Simulation summary

Task: estimate the optPBE-vdW result for MoCu$_{2}$ (Cmcm) (keeping the TiCu$_{2}$ lattice).
Answer: average DOS within approximately ±0.4 eV of the Fermi level 0.867 states/eV per atom

Q: What does DFT (PBEsol) give for FeGa (Pm-3m)?
A: The magnetic moment per atom is 0.35 Bohr magnetons per atom.

Q: What does HISS give for Ni3Au3Ag2 (Fmm2) (remark: doubtful: the cell isn't fully relaxed)?
A: The magnetic moment per atom is 0.25 Bohr magnetons per atom.

Q: What does PET-MAD-S 1.6 (machine-learned potential) give for Cd3ZnS2Te2 (P3m1) (at 3 GPa) (remark: without LO-TO splitting)?
A: The highest Γ-point phonon frequency is 321 cm-1.

Task: estimate the PBEsol+DMFT result for A15 Mo3Al (Pm-3n).
Answer: largest lasting magnetic moment of any d shell in the paramagnetic regime 0.049 μB, largest equal-time local magnetic moment of any d shell 1.755 μB and m*/m$_{band}$ 1.103

Task: estimate the DFT (PBEsol) result for TiRh$_{2}$Pd (P4/mmm).
Answer: θ$_{D}$ from elastic constants 482.6 K

Q: What does DFT-LDA give for AlGa$_{2}$NAs$_{2}$ (Imm2)?
A: The lowest optical phonon frequency at Γ (imaginary shown as negative) is 63.53 cm-1.

Task: estimate the r2SCAN+D3(BJ)-ATM result for BaRhO$_{6}$I (P312) (remark: without LO-TO splitting).
Answer: highest Γ-point phonon frequency 668 cm-1

Q: What does DFT (PBEsol) give for V3WSi2C2 (P3m1)?
A: The enthalpy of formation is -0.48 eV/atom.

Task: estimate the DFT (PBEsol) result for Sc$_{2}$SnTe$_{4}$ (Cmmm).
Answer: volume 28.4 Å³ per atom

Q: What does DD-r2SCANH give for Cs$_{2}$TaSBr$_{5}$ (I4mm)?
A: The computed bandgap is 4.17 eV.

Q: What does PET-OMAD-S (machine-learned potential) give for Cd$_{4}$SnSiO$_{8}$ (F$\bar{4}$3m)?
A: The compression modulus is 147 GPa.

Q: What does HSEsol give for hcp Hf (P6$_{3}$/mmc)?
A: The lowest optical phonon frequency at Γ (imaginary shown as negative) is 67.37 cm-1.

Q: What does HSE06 hybrid DFT give for AgHg$_{2}$BSe$_{4}$ (I$\bar{4}$)?
A: The volume is 24.1 Å³ per atom.

Q: What does DFT (PBEsol) give for KLuTe$_{2}$ (R$\bar{3}$m)?
A: The hole eff. mass (directional harmonic avg.) is 0.284 mₑ, the polycrystalline shear modulus in the Voigt-Reuss-Hill approximation is 19.54 GPa, the VRH-averaged elastic modulus E is 48.50 GPa, the elastic stiffness coefficient c$_{11}$ is 61.82 GPa and the elastic stiffness coefficient c$_{12}$ is 16.12 GPa.

Task: estimate the rVV10 result for As4Se5 (P21/m) (at 3 GPa).
Answer: volume 25.3 Å³ per atom